Computed values

Formula & Space group & Theory & Remark & Magnetic moment [μB per atom] \\
\hline
Bi2 Cl2 O4 Zr1 & P4/mmm & r²SCAN+rVV10 & - & 0.00 \\
Br3 Rb1 & P2_1 & r²SCAN+rVV10 & - & 0.00 \\
Br1 Ho1 O1 & P4/nmm & r²SCAN+D4 & 4f moments left out & 0.00 \\
Be1 Li1 N1 & Pbcm & rev-vdW-DF2 & - & 0.00 \\
Ca4 Mg1 N6 Ti2 & C2/m & r²SCAN & - & 0.00 \\
O14 Tl3 V5 & P31m & GGA-PBEsol & - & 0.00 \\
Zr6MnTe2 & P-62m & r²SCAN+rVV10 & - & 0.25 \\
F3 K1 Sn1 & Imm2 & r²SCAN & - & 0.00 \\
AgNbMoO6 & Cm & r²SCAN & - & 0.00 \\
Na1 O5 P1 Ti1 & P2_1/c & r²SCAN & - & 0.00 \\
Ca(IO3)(OH) & P1 & r²SCAN+rVV10 & - & 0.00 \\
Mn2ZnAs2 & P-4m2 & r²SCAN+rVV10 & - & 0.00 \\